r²SCAN+rVV10 predicts that a single Cl2 molecule on free-standing monolayer hexagonal BN with a four-ring, pyrene-like nanopore of 16 missing atoms, rimmed by 10 atoms each with one H (the relaxed defect's two sides differ, and one is called the upper, in its physisorption well on the way in from above) (remark: the molecule can also react with the sheet) has a height of its centre of mass above the sheet's mid-plane of 0.00 Å, an in-plane distance from the molecule's centre of mass to the defect centre of 0.77 Å, an acute inclination of the molecular axis to the sheet normal of 2 deg, a molecular Bader charge of 0.00 e, a smallest separation between chlorine in the molecule and hydrogen in the sheet of 2.99 Å and a Cl-Cl bond length in the molecule of 1.982 Å.